Calculated properties

r2SCAN predicts that Cs3Rh2O6 in R-3 has a saturation magnetisation μ_0M_s of 0.16 T and a spin polarization at the Fermi level of -98 %.
r²SCAN+U gives NiAuF6 in R-3 a saturation magnetisation μ_0M_s of 0.12 T.
r2SCAN gives NbMnRu2 in P4/mmm a saturation magnetisation μ_0M_s of 0.79 T and a spin polarization at the Fermi level of 57 %.
r²SCAN+U+rVV10 predicts that KMgCrBr6 in P-31c has a saturation magnetisation μ_0M_s of 0.13 T.
r²SCAN+U gives BaMoF6 in P-1 a saturation magnetisation μ_0M_s of 0.20 T.
r²SCAN+U predicts that Li6MnV3(PO4)6 in P1 has a saturation magnetisation μ_0M_s of 0.26 T.
r²SCAN+rVV10 predicts that ScCr2Te4 in C2/m has a saturation magnetisation μ_0M_s of 0.44 T and a spin polarization at the Fermi level of 100 %.
r2SCAN predicts that PdPt4Ag in P4/mmm has a saturation magnetisation μ_0M_s of 0.093 T and a spin polarization at the Fermi level of -4 %.